First-principles data

formula, case, method, remark, result
clean W(110), "reaction Ru(EtCp)2 → Ru(EtCp)* + EtCp* (Ru(EtCp)2 = bis(ethylcyclopentadienyl)ruthenium) at a full inhibitor layer of butanethiol (bound by BuSH → C4H9S* + ½ H2; 6.1 per nm²), less one molecule per cell,, 1.48 nm² supercell, gas pressure 10 Pa", transition-state theory on optB88-vdW//r2SCAN+rVV10, "not checked against measurements; a structure isn't fully relaxed; from a constrained structure, not a true saddle; the final products' energy is unknown; the reference layer relaxed to a lower form; with estimated vibrations", "log10 of the net rate per site in s⁻¹, ignoring competing reactions (150 °C) -52.5; log10 of the net rate per site in s⁻¹, ignoring competing reactions (250 °C) -42.8; log10 of the net rate per site in s⁻¹, ignoring competing reactions (350 °C) -36.2"
bare (100) face of TiN, "reaction [C2H6N]* + WCl5 → Cl* + [C2H6N]WCl4* at a full inhibitor layer of bis(dimethylamino)dimethylsilane (bound by SiMe2(NMe2)2 → SiC4H12N* + C2H6N*; 1.1 per nm²), lateral cell area: 1.78 nm²", optB88-vdW//r2SCAN+rVV10, not checked against measurements; in the adsorbed product the ligand only bridges to the surface; its electronic state is in doubt; other bonds change too, reaction energy (from the separated reactants to the adsorbed products) -4.35 eV
amorphous HfO₂ with 6.7 × 10¹⁴ F atoms/cm², "reaction [C2H6N]* + MoO2Cl2 → Cl* + [C2H6N]MoO2Cl at a full inhibitor layer of (dimethylamino)trimethylsilane (bound by SiMe3(NMe2) + F* → C2H6N* + SiC3H9F; 2.5 per nm²), lateral cell area: 1.19 nm²", r2SCAN+rVV10, not checked against measurements; one patch of a glass that a learned potential made; the slab has a lower form, reaction energy (from the separated reactants to the adsorbed products) -0.32 eV; reaction energy (from the separated reactants to the separated products) -0.59 eV
a-SiO₂ with an OH site density of 4.1 sites/nm², "reaction [C6H5O]* + Ru(EtCp)2 → EtCp* + [C6H5O]Ru(EtCp) (Ru(EtCp)2 = bis(ethylcyclopentadienyl)ruthenium) at a full inhibitor layer of phenol (bound by phenol + OH* → C6H5O* + H2O; 4.1 per nm²), 1.45 nm² supercell, gas pressure 10 Pa", transition-state theory on r2SCAN+rVV10, "not checked against measurements; from a constrained structure, not a true saddle; one patch of a glass that a learned potential made; the slab has a lower form; with estimated vibrations", Arrhenius activation energy of the reaction from the adsorbed state (250 °C) 5.71 eV; log10 of the prefactor of the reaction from the adsorbed state in s⁻¹ (250 °C) 11.1; log10 of the rate constant of the reaction from the adsorbed state in s⁻¹ (250 °C) -43.9; log10 of the reaction probability per collision (250 °C) -54.4
clean Ru(0001), "reaction [C6H5N]H* + Rh(acac)3 → [C6H5N]Rh(acac)2* + Hacac (Rh(acac)3 = tris(acetylacetonato)rhodium) at a full inhibitor layer of aniline (bound by aniline → C6H6N* + ½ H2; 1.9 per nm²), 1.57 nm² supercell, gas pressure 10 Pa", transition-state theory on r2SCAN+rVV10, not checked against measurements; the top may be a constrained point on the way into the layer; with estimated vibrations, log10 of the prefactor of the reaction from the adsorbed state in s⁻¹ (250 °C) 9.1; log10 of the rate constant of the reaction from the adsorbed state in s⁻¹ (250 °C) -2.9
bare Cu(111), "reaction CoCp(CO)2 → Co(CO)2* + C5H5* (CoCp(CO)2 = dicarbonyl(cyclopentadienyl)cobalt), 0.88 nm² cell, gas at 10 Pa", transition-state theory on rev-vdW-DF2//r2SCAN+rVV10, "this method missed its lab check on sticking probabilities; a lower path may exist; a structure isn't fully relaxed; its electronic state is in doubt; the path was followed in a higher electronic state; the product can fall back, so it assumes a further step that takes 1 s; the saddle may be that of another motion; with estimated vibrations", "log10 of the net rate per site in s⁻¹, ignoring competing reactions (150 °C) -5.7; log10 of the net rate per site in s⁻¹, ignoring competing reactions (250 °C) -7.1; log10 of the net rate per site in s⁻¹, ignoring competing reactions (350 °C) -8.1; log10 of the net rate per site in s⁻¹, ignoring competing reactions (450 °C) -8.7"
"hydroxylated wurtzite ZnO(0001), with 5.6 bridging OH per nm²", "reaction O-H* + Hf(NMe2)4 → O-Hf(NMe2)3* + HNMe2 (Hf(NMe2)4 = tetrakis(dimethylamido)hafnium) at a full inhibitor layer of (dimethylamino)trimethylsilane (bound by SiMe3(NMe2) + H* → SiC3H9* + C2H7N; 2.8 per nm²), 1.44 nm² cell", HSE06-D3(BJ)//r2SCAN+rVV10, not checked against measurements; the polar slab has an unscreened field, "transition-state energy (relative to the separated reactants) 2.45 eV; activation barrier (from the adsorbed state) 3.06 eV; shift of the transition-state energy by the inhibitor (inhibited less uninhibited surface, each at its best site) 5.52 eV; reaction energy (from the separated reactants to the adsorbed products) 1.65 eV; reaction energy (from the separated reactants to the separated products) 0.84 eV"